Calculated properties

non-crystalline SiO2 carrying 4.1 Si-CH3 moieties per nm², etch step (*O)3Si(CH3) + HCl(g) → (*O)2SiCl(CH3) + *OH (HCl breaking the Si-O back bond), at the silicon atom originally bound to oxygen at 1.61, 1.64 and 1.66 Å and to carbon at 1.84 Å, with the 1.66 Å bond being cleaved, 1.45 nm² slab model; HSE06-D3(BJ)//r²SCAN+rVV10 (remark: r2SCAN+rVV10 missed its lab check on barriers; may include the release of crowding strain; one patch of a glass that a learned potential made; one site of one small amorphous model); reaction barrier measured from the adsorbed initial state 1.44 eV; TS energy relative to isolated reactants 1.04 eV; reverse activation energy 2.09 eV
a-InGaZnO4, O atom (bonded to 1 In and 2 Ga; 2.93 Å from the defect) at an O vacancy holding two H (charge +2; as one H on metal and a hydroxyl; the missing O was bonded to 3 In and 1 Zn; nearest metals In at 2.0 Å, In at 2.3 Å, In at 2.4 Å, Zn at 2.4 Å and Zn at 3.0 Å); DFT (r2SCAN) (remark: such values missed their lab check; a learned potential made the glass); ¹⁷O quadrupole coupling constant (C_Q) -4.44 MHz; quadrupolar asymmetry parameter η_Q 0.80
Si(CH3)(OC(CH3)(CHC(CH3)(O)))/Cu(111) adsorption system; optB88-vdW//rev-vdW-DF2 (remark: the same calculation in rev-vdW-DF2 missed its lab check); formation energy with CH4(g), SiH4(g), H2O(g) and H2(g) as reference species 4.27 eV
rupture of the Si–O bond of Si(OSiH3)(OH)2-OSiH3 (a molecular model of SiO2) by F⁻-assisted water attack in aqueous medium, 3 additional explicit water molecules, 1 M etchant, associative mechanism; ωB97M-V/SMD//B3LYP-D4 (remark: this method missed its lab check); ΔG of the reactant complex vs. separated reactants (25 °C) 11.8 kJ/mol; ΔG of TS1 for Si-O bond formation at 25 °C with respect to the separate reactants 58.3 kJ/mol; G(first intermediate, adduct) − G(separated reactants) at 25 °C 54.7 kJ/mol; relative Gibbs energy of TS2 (hydrogen transfer, 25 °C, separated reactants as zero) 60.2 kJ/mol; ΔG(separated reactants → adduct Int2) at 25 °C 54.0 kJ/mol; Gibbs energy ΔG of transition state 3 (hydrogen transfer step) with respect to infinitely separated reactants at 25 °C 67.9 kJ/mol